DFT results

r²SCAN+D3(BJ) run on Pt5Se8Te2 in No. 164 (remark: doubtful) finished: unit-cell parameter c = 25.82 angstrom
HISS+SOC run on ScNbGe, (001) film, about 7 Å thick (on the ordered crystal's own axes), with La for the outermost Sc finished: electronic density of states near the Fermi level (within about 0.2 eV) = 0.790 states/eV per atom
M11 run on CdI2-type SiS2, selenium incorporated on the sulfur sublattice, 5.56% Se finished: theoretical maximum gap around the Fermi energy = 6.384 eV, theoretical energy separation between the highest filled and lowest empty states = 6.384 eV
BEEF-vdW run on Sr2Ga3Al5 in No. 21 finished: electronic density of states near the Fermi level (within about 0.4 eV) = 0.271 states/eV per atom
DFT-r2SCAN run on Hf4AlGe7 in No. 5, neutral missing hafnium atom (next to 2 Al and 8 Ge), 48-atom cell, from the pure elements finished: energy of formation = 2.73 eV
DFT-r2SCAN run on Ba3SrPt4In8 in Cm (remark: doubtful: it includes the strain energy of another functional's geometry) finished: ΔH_mix relative to BaPtIn2 (Cmcm) and SrPtIn2 (Cmcm) = 5.181 meV per atom
DFT-r2SCAN run on BaIrP in No. 198, neutral xenon interstitial, 48-atom cell finished: maximum change in position of a host atom = 1.586 angstrom
HSEsol run on α-MoB2, sodium incorporated on the molybdenum sublattice, 1 in 18 (remark: doubtful: the cell isn't fully relaxed) finished: electronic density of states near the Fermi level (within about 0.4 eV) = 0.358 states/eV per atom